First-principles data

At the rev-vdW-DF2 level, SiF2/C54-TiSi2(111) (Si-terminated) shows a shortest bond from adsorbate Si to surface Ti of 2.47 Å, a shortest bond from adsorbate Si to surface Si of 2.58 Å and a longest F-Si bond length within the adsorbate of 1.62 Å. At the rev-vdW-DF2 level, SiH3 adsorbed on Si/Ti-terminated Ti5Si3(0001) (remark: the program warned about an electronic state) shows a shortest bond from adsorbate Si to surface Ti of 2.55 Å, a shortest bond from adsorbate H to surface Ti of 2.01 Å and a longest Si-H bond length within the adsorbate of 1.58 Å. According to rev-vdW-DF2, SiHBr adsorbed on the Si-terminated TiSi(210) surface (b < c < a) has a shortest bond from adsorbate Si to surface Ti of 2.58 Å, a shortest bond from adsorbate Si to surface Si of 2.59 Å, a shortest bond from adsorbate H to surface Ti of 1.96 Å, a shortest bond from adsorbate Br to surface Ti of 2.63 Å, a Si-H bond length within the adsorbate of 1.58 Å and a Si-Br bond length within the adsorbate of 2.54 Å.